Simulation summary

hexagonal La2O3, Fe incorporated on the La sublattice, charge +3, spin 2, about C1 symmetry, nucleus: O with 1 Fe at 1.70 Å and 3 La at 2.65 to 2.94 Å, 1.7 Å from the atom with the most spin by HSE06 (remark: this charge is never the stable one; a lower, rearranged state exists) → net p spin on the atom (in its PAW sphere) 0.091 electrons
InAs, La incorporated on the In sublattice, charge-neutral by PBEsol (remark: from a small supercell, whose images affect the defect strongly; the host's gap nearly or wholly closes in this functional) → on-site force constant of La (in any direction) 7.7 eV/Å²
hydroxylated In2O3 (bixbyite) (111), 3.4 bridging OH/nm^2, reaction O-H* + SnCl4 → O-SnCl3* + HCl (first ligand exchange), surface cell area 1.78 nm² by rev-vdW-DF2//r2SCAN+rVV10 (remark: r2SCAN+rVV10 missed its lab check on barriers; a lower path may exist) → activation barrier (from the adsorbed state) 1.27 eV, transition-state energy (relative to the separated reactants) -0.27 eV, reverse barrier (from the adsorbed products) 0.35 eV, overall barrier (largest rise from any state to a later one, desorption included) 1.34 eV
aqueous conversion of [Pt(C2H4NO2)(OH)(H2O)] (square planar, singlet, ligand bound by 1 amine N and 1 carboxyl O) to [Pt(C2H4NO2)(OH)(H2O)2] (square planar, singlet, ligand bound by 1 amine N), balanced by liquid water; ligand, in any protonation state: glycinate by LC-ωPBE-D3(BJ)/SMD//B3LYP-D4 with no outer waters (remark: not checked against measurements) → standard Gibbs energy change at 25 °C 39.4 kJ/mol
the reactant complex of the gas-phase abstraction Ru(dmbd)(CO)3 + F → Ru(CH3C(CH2)C(CH2)CH2)(CO)3 + HF, doublet; dmbd: 2,3-dimethylbutadiene by PBE0-D3(BJ)//ωB97X-D3(BJ) (remark: not checked against measurements) → enthalpy at 298 K relative to the separated reactants -179.3 kJ/mol
amorphous In-Zn oxide (In:Zn = 2:1), O atom (neighbours Zn at 2.04 Å (which has 4 O), In at 2.14 Å (6 O), In at 2.17 Å (6 O), In at 2.21 Å (6 O)), defect-free, quenched sample 8, 1 eV broadening, energy scale calibrated to ZnO's measured peak by r2SCAN with half a core hole (remark: not checked against measurements; a learned potential made the glass) → peak cross-section of the O K-edge absorption (1st of 4 peaks) 0.96 Mb, peak cross-section of the O K-edge absorption (2nd of 4 peaks) 0.83 Mb, peak cross-section of the O K-edge absorption (3rd of 4 peaks) 1.02 Mb, peak cross-section of the O K-edge absorption (4th of 4 peaks) 0.85 Mb
Th diffusion along the coincidence interface of Ir(111) with N-terminated wurtzite AlN(000-1), surface cell ratio 4:3, misorientation 30°, ε1 = 1% and ε2 = 1% in AlN by RPBE (remark: the same calculation in r2SCAN missed its lab check; an idealized interface) → migration barrier of the pair of substitutional Th and a vacancy on Ir sites (along [-101]) 2.93 eV, migration barrier of the pair of substitutional Th and a vacancy on Ir sites (along [1-21]) 2.93 eV
bare Rh(111), ordered monolayer of the phosphonic acid C11H25O4P (R-PO(OH)2 → RPO3H* + ½ H2, R = 11-hydroxyundecyl), 4.02 molecules per nm², 1 per cell by rev-vdW-DF2 (remark: this kind of calculation missed its lab check; such changes were mostly too negative) → change in work function on coating -1.63 eV
CpH on Al-terminated Ni2Al3(10-11) by detailed balance with unit sticking on rev-vdW-DF2 (remark: this method missed its lab check on binding energies) → log10 of the desorption rate constant in s⁻¹ (200 °C) -2.6, log10 of the desorption rate constant in s⁻¹ (300 °C) 1.0, log10 of the desorption rate constant in s⁻¹ (400 °C) 3.5
H at an interstitial site in amorphous Ga-Zn oxide (Ga:Zn = 1:5 at. ratio), simulation cell of 150 atoms, sample ID 2 by r2SCAN + transition-state theory (remark: a learned potential made the glass; the activation energy is too high, to judge by measurements) → activation energy of the defect's diffusivity (charge +1, 100 to 400 °C) 1.53 eV, log10 of the diffusivity's Arrhenius prefactor in cm²/s (charge +1, 100 to 400 °C) -0.7
a-InGaZnO (In:Ga:Zn = 2:3:1), O atom (bonded to 1 In and 2 Ga at 1.84 to 2.08 Å), quenched, defect-free, sample ID 5 by r2SCAN (remark: such values missed their lab check; a learned potential made the glass) → quadrupole coupling C_Q of ¹⁷O 3.05 MHz, field-gradient asymmetry η 0.80
monoclinic HfO2 in P21/c, no. 14, pair made of W incorporated on the Hf sublattice and a missing Hf atom, charge -3, spin 1/2, about C1 symmetry, nucleus: W with 7 O at 1.81 to 2.31 Å, part of the defect and with the most spin by HSE06 (remark: transition-metal guests' couplings missed their lab check; much of the isotropic part may be the PAW potential's error; the PAW potential made test molecules' isotropic parts too large; the orbital term is left out, and may be large; the isotropic part lacks core polarization; in a test radical the isotropic part was over 25% off the all-electron value) → isotropic ¹⁸³W hyperfine coupling a -183 MHz
near-interface H interstitial in Si2N2O/Si(001), depth of 4.5 Å in amorphous Si2N2O from interface 2, 1 N neighbor(s) in charge state +1, 1 N neighbor(s) in charge state -1 by TASK (remark: one site in one model; its rebonding leaves an atom further out short of a bond; the H stays a proton, with its electrons on the stack's own atoms; its depth differs with its charge; the same calculation in HSE06 missed its lab check) → effective correlation energy U (charge 0) -4.90 eV
gas-phase protolysis Al(N(CH3)2)3 + PH3 → Al(N(CH3)2)2(PH2) + HN(CH3)2 by ωB97X-D3(BJ) → reaction entropy at 298 K and 1 bar 43.2 J/(mol K), zero-point contribution to the reaction enthalpy 9.6 kJ/mol
an O vacancy near the interface of SiO2 on Si0.75Ge0.25(001) strained to Si, 5.7 Å into the amorphous SiO2 from interface 1, total charge +1, reaction: Si-H-Si → Si-Si + H on a nearby anion by r2SCAN + transition-state theory with a kT/h prefactor (remark: one path at one site in one model; the products have a lower arrangement; not checked against measurements) → log10 of the zero-point-corrected reverse rate per second (at 125 °C) -3.1, log10 of the zero-point-corrected reverse rate per second (at 400 °C) 3.7
Ge, pair made of a substitutional C atom and a substitutional P atom, total magnetic moment 1 μB for q = 0 and 0 μB for q = -1 by DD-r2SCAN (remark: the pair isn't bound at some charges; such values missed their lab check) → vertical photoionization energy (electron release from charge -1) 0.27 eV, vertical emission energy if radiative (hole capture at charge -1) 0.43 eV, vertical photoionization energy (hole release from charge 0) 0.69 eV